DFT results

crystal  space group  case  method  remark  result
the reaction SiH* → H* + Si* on Si-terminated Mo5Si3(110)  -  -  rev-vdW-DF2  -  Si-H distance in the transition state (breaking bond) 2.01 Å; magnitude of the transition state's imaginary frequency (rigid slab) 583 cm-1; net Bader charge on the adsorbate in the transition state -0.02 e; zero-point correction to the forward barrier -0.06 eV
CoSi2  Fm-3m  S on Si's site  r2SCAN + defect scattering theory  not checked against measurements  residual resistivity in the dilute limit 2.54 μΩ cm per at.%
melt-quenched amorphous InGaZnO₄ (quench rate 3 K/ps)  -  O atom (bonded to 1 In, 1 Ga and 2 Zn at 1.88 to 2.29 Å), non-defective cell, melt-quench realization 5  LAK on r2SCAN geometries  such values missed their lab check; a learned potential made the glass  quadrupole coupling C_Q of ¹⁷O -2.29 MHz
amorphous Ta2O5 with 4.7 OH per nm²  -  reaction O-H* + MoO2Cl2 → O-MoOCl2(OH)*, 1.27 nm² cell, gas at 10 Pa  transition-state theory on rev-vdW-DF2//r2SCAN+rVV10  this method missed its lab check on sticking probabilities; a lower path may exist; a proton moves first, over the path's highest saddle; includes a surface proton's move; one patch of a glass that a learned potential made; other bonds change too; the slab has a lower form  log10 of the rate constant of the reaction from the adsorbed state in s⁻¹ (250 °C) 12.6
low-cristobalite SiO₂(101) with 4.9 single silanol groups per square nanometre  -  reaction O-SiMe3* + O3 → O-SiMe2(CH2-OOOH)* (oxidant's insertion; following O-H* + SiMe3(NMe2) → O-SiMe3* + HNMe2; the grafted Si is bonded to one O of the surface), cell cross-section 1.63 nm² parallel to the surface  transition-state theory on RPBE//r2SCAN+rVV10  not checked against measurements; a spin crossing wasn't calculated; one determinant describes ozone poorly  log10 of the rate of crossing the barrier in s⁻¹ (from the gas at 1 Torr, per free site, 100 °C) -9.0; log10 of the rate of crossing the barrier in s⁻¹ (from the gas at 1 Torr, per free site, 200 °C) -6.6; log10 of the rate of crossing the barrier in s⁻¹ (from the gas at 1 Torr, per free site, 300 °C) -4.9; log10 of the rate of crossing the barrier in s⁻¹ (from the gas at 1 Torr, per free site, 400 °C) -3.8
β-Si3N4(0001) with 6.0 F and 6.0 NH per nm²  -  Al atom (in C2H6Al; bonded to 2 C, and to F of the surface) of reacted AlMe3 (split into C2H6AlF (with F from the slab, with no bond to the surface) and CH3 (on Si)), θ = 0.67 nm⁻²  PBEsol ΔSCF on r2SCAN+rVV10 geometries  not checked against measurements; other products may be lower  core-level Al 2p3/2 binding-energy shift (relative to Al bonded to 3 C in gaseous AlMe3) 0.30 eV
interstitial Cl in amorphous Ga-Zn-O with an Ga/Zn atomic ratio of 1/5  -  charge -1, as a chloride ion, with Cl bonded to Zn at 2.29 Å, Zn at 2.41 Å  r2SCAN  a learned potential made the glass  highest harmonic wavenumber of the defect's atoms, with the host held 299 cm-1; Bader charge of that Cl -0.69 e
near-interface Ga dangling bond backed by three N, SiO₂ on the polar faces of Al₀.₂₅Ga₀.₇₅N  -  0.5 Å into Al₀.₂₅Ga₀.₇₅N from its metal-face (0001) plane, which forms interface 1 with SiO₂  HSE06  one site in one model  net spin moment (charge state +1) 0.00 μB; length of the Ga atom's shortest bond, to N (charge state +1) 1.927 Å; intrinsic atomic orbital (IAO) charge of the Ga atom (charge state +1) 0.98 e
amorphous In-Ga-Zn oxide (In:Ga:Zn = 1:1:4)  -  In atom (bonded to 5 O at 2.09 to 2.19 Å), defect-free, quenched sample 3  LAK on r2SCAN geometries  such values missed their lab check, which had only other elements; a learned potential made the glass  quadrupole coupling C_Q of ¹¹⁵In -128 MHz
gas-phase IrCl₃ + BH₃ ligand-exchange product complex before dissociation into IrHCl₂ and BH₂Cl  -  multiplicity = 3  r2SCAN-D4//ωB97X-D3(BJ)  not checked against measurements; strong spin-orbit coupling is left out  enthalpy at 298 K relative to the separated reactants -178.0 kJ/mol
a-InGaZnO (In:Ga:Zn = 5:1:6)  -  In atom (bonded to 4 O; 2.84 Å from the defect) at interstitial H (charge +1; as a hydroxyl; nearest metals Zn at 2.5 Å, Zn at 2.6 Å, In at 2.6 Å, In at 2.6 Å and In at 2.8 Å)  HSE06 on r2SCAN geometries  such values missed their lab check, which had only other elements; a learned potential made the glass; the sign means little, as η is near 1  quadrupole coupling C_Q of ¹¹⁵In -197 MHz
Si(001) surface covered with SiO₂  -  Si dangling bond (backed by three Si, a model of the Pb1 centre) with As in place of the Si near the interface, z = 0.7 Å into Si, with z = 0 at interface 2  HSE06  one site in one model; shallow levels aren't counted  stable charge across the gap of Si 0.00 e
slab model of the orthorhombic Pca21 HfO₂ (101) surface (free-standing, 12 cation layers)  -  uncapped clean surfaces, c-axis polar  r2SCAN+rVV10  not checked against measurements; it may have no barrier to the lower form; only metastable  vacuum level at the polarization's positive face minus that at its negative face -4.11 eV
strontium titanium trioxide (SrTiO₃)  Pm-3m, cubic  cubic perovskite lattice, sheared along [001] on the (110) plane, other strains unconstrained  RPBE  in r2SCAN the structure is unstable, or nearly so, even before it's strained  true shear stress (at 1.4% shear strain) 1.48 GPa; true shear stress (at 3.5% shear strain) 3.71 GPa; true shear stress (at 7% shear strain) 7.41 GPa; true shear stress (at 10.5% shear strain) 11.1 GPa; true shear stress (at 14% shear strain) 14.8 GPa; true shear stress (at 17.5% shear strain) 18.3 GPa
diamond cubic Si  Fd-3m  As on Si's site next to a vacancy of Si, net spin 0 μB at charge +1 and 1 μB at charge 0  HISS  such values missed their lab check  relaxation energy (charge +1, from the geometry of charge 0) 0.18 eV; Huang Rhys factor (charge +1, from the geometry of charge 0) 8.3; effective phonon energy (charge +1, along the +1/0 configuration coordinate) 21 meV; relaxation energy (charge 0, from the geometry of charge +1) 0.18 eV; Huang Rhys factor (charge 0, from the geometry of charge +1) 8.1; effective phonon energy (charge 0, along the +1/0 configuration coordinate) 22 meV
aqueous cleavage of the Si-O bond of Si(OH)2-O in the ring Si(OH)2O(Si(OH)2O)2 (a cluster model of strained SiO2) by OH⁻  -  3 additional explicit water molecules, 1 M etchant, associative mechanism  LC-ωPBE-D3(BJ)/SMD//B3LYP-D4  this method missed its lab check  Gibbs energy of the reactant complex relative to the separated reactants (25 °C) -31.5 kJ/mol; Gibbs energy of the first transition state relative to the separated reactants (Si-O forms and 2 H transfers, 25 °C) 22.3 kJ/mol; Gibbs energy of the intermediate relative to the separated reactants (adduct, 25 °C) -9.9 kJ/mol; Gibbs energy of the second transition state relative to the separated reactants (Si-O breaks, 25 °C) 19.4 kJ/mol; Gibbs energy of the product complex relative to the separated reactants (25 °C) -20.6 kJ/mol
an O vacancy near the interface of amorphous SiO2 on amorphous InGaZnO4 (model 2)  -  6.6 Å into the amorphous InGaZnO4 from interface 1, total charge 0, reaction: the O vacancy + H2 → 2 H on its cations  r2SCAN + transition-state theory with a kT/h prefactor  one path at one site in one model; not checked against measurements  log10 of the zero-point-corrected forward rate per second (at 125 °C) -0.5; log10 of the zero-point-corrected forward rate per second (at 400 °C) 5.2; log10 of the zero-point-corrected reverse rate per second (at 125 °C) -9.7; log10 of the zero-point-corrected reverse rate per second (at 400 °C) -0.3
single gas-phase pair of neutral Mg and Co atoms  -  unrestricted formalism, lowest electronic state obtained  scalar-relativistic r2SCAN  -  net number of unpaired spins (2.2 Å apart) 3
reaction SiCl₂(CO)(g) → SiCl(CO)(g) + Cl(g)  -  -  ωB97M-V//ωB97X-D3(BJ)  not checked against measurements  bond dissociation energy at 0 K 3.93 eV
homogeneous gas reaction HfI₄ + SiCl₂ → Hf(SiCl₂I)I₃ (bond insertion)  -  -  ωB97X-D3(BJ)  -  Hf-I distance (reacting bond in the first reactant) 2.64 Å; Hf-I Mayer bond order (reacting bond in the first reactant) 1.26; Hirshfeld charge on the Hf in the first reactant 0.39 e
Cu_Ta substitutional defect in amorphous TaB₂  -  average over sites  r2SCAN  not checked against measurements; a learned potential made the glass; some hops differ from the host atom's; sites were chosen for an easy hop of the host's atom  binding energy to a neighbouring Ta vacancy (positive if they attract) 0.02 eV
(CH₃)₂NNH₂ on the (0001) surface of ruthenium  -  -  r2SCAN+rVV10//rev-vdW-DF2  the same calculation in rev-vdW-DF2 missed its lab check on binding energies  harmonic free energy of adsorption at 10 Pa (200 °C) -0.68 eV; harmonic free energy of adsorption at 10 Pa (300 °C) -0.41 eV; harmonic free energy of adsorption at 10 Pa (400 °C) -0.14 eV
a layer of atomic H on the Mo(110) surface  -  14.3 H atoms/nm²  BEEF-vdW on rescaled rev-vdW-DF2 geometries  the same calculation in rev-vdW-DF2 missed its lab check on pure metals  mean adsorption energy per H atom (H taken from gaseous ½ H2, negative if exothermic) -0.55 eV
polar orthorhombic (Pca21) HfO₂ with In on 12.5% of the cation sites and Ta on 12.5% of the cation sites  -  unstressed, one Hf₂₄In₄Ta₄O₆₄ SQS, uniform polarization inversion, polar → tetragonal → reversed polar  r2SCAN+rVV10  this method missed its lab check; the tetragonal structure is no minimum here, so the path may pass by others; real films switch at far lower fields  intrinsic coercive field from the path's steepest slope (forward) 15.5 MV/cm; intrinsic coercive field from the path's steepest slope (backward) 15.7 MV/cm
indium monophosphide (InP)  F-43m, cubic  Tl_In at the (111) intrinsic stacking fault, charge state 0  r2SCAN (VASP)  not checked against measurements  segregation energy (on the site nearest the fault plane, negative if bound) 0.008 eV; segregation energy (on the lowest site near the fault, negative if bound) 0.000 eV
a-BN (sp²)  -  one HCl molecule, most stable location in one simulation box, center-to-nearest-atom distance in undisturbed glass: 2.97 Å, shortest contact: H···N 2.17 Å  rev-vdW-DF2 on r2SCAN+rVV10 geometries  not checked against measurements; the glass is a bond-switching model; for the intact gas, which may also react with the glass  solution energy (from the free gas, negative if bound) -0.39 eV
rutile TiO₂ supercell (8 formula units) containing 2 interstitial H plus 1 Ba substituting for Ti  -  most stable arrangement identified, unstressed, Cm (No. 8), ideal rutile frame with a ≤ b, mechanically clamped monodomain at 0 K  LDA  the same calculation in r2SCAN+rVV10 missed its lab check; the rutile cell is partly reconstructed; undoped rutile TiO2 comes out much too soft  mean static permittivity 31.7; static permittivity along a 30.0; static permittivity along b 34.2; static permittivity along c 31.0
gas-phase dissociative electron attachment e⁻ + HfCl3(NHMe) → HfCl3 + NHMe⁻  -  -  B2GP-PLYP-D3(BJ)//ωB97X-D3(BJ)  not checked against measurements  thermochemical threshold energy at 0 K 4.13 eV
polar orthorhombic (Pca21) ZrO2 with Ge on 6.25% of the cation sites  -  (001) film at -2% biaxial strain, one quasi-random Zr30Ge2O64 cell, uniform polarization reversal with oxygen crossing the cation planes, through Pbcm  r2SCAN+rVV10  -  volume per cation site (at the transition state) 32.39 Å³; theoretical band gap (at the transition state) 4.12 eV
gas-phase ligand-exchange reaction MoOCl₃ + SiH(CH₃)₃ → MoH(O)Cl₂ + SiCl(CH₃)₃  -  -  r2SCAN-D4//ωB97X-D3(BJ)  not checked against measurements  activation enthalpy at 298 K (from separated reactants, doublet path) 19.6 kJ/mol
cubic gallium monoarsenide  -  V_{Ga}-Hᵢ, charge -1, spin 1/2, about Cs symmetry, nucleus: Ga with 4 As at 2.46 to 2.49 Å, 2.47 Å from the atom with the most spin, mean of 2 alike  HSE06  probably depends on the cell's size; the isotropic part lacks core polarization  isotropic ⁶⁹Ga hyperfine coupling a 10.3 MHz; axial ⁶⁹Ga hyperfine coupling b (A∥ = a + 2b) 10.2 MHz
gaseous CH3CCCCH  -  10 Pa in 100 Pa N₂  unimolecular rate theory on ωB97M-V//PBE0-D3(BJ)  this method missed its lab check on main-group rates; faster routes may be missing  log10 of an upper bound on the total one-step unimolecular decomposition rate in s⁻¹ (100 °C) -34.4; log10 of an upper bound on the total one-step unimolecular decomposition rate in s⁻¹ (200 °C) -23.5; log10 of an upper bound on the total one-step unimolecular decomposition rate in s⁻¹ (300 °C) -16.4; log10 of an upper bound on the total one-step unimolecular decomposition rate in s⁻¹ (400 °C) -11.4; temperature at which an upper bound on the total one-step unimolecular decomposition rate reaches 0.01 s⁻¹ 730 °C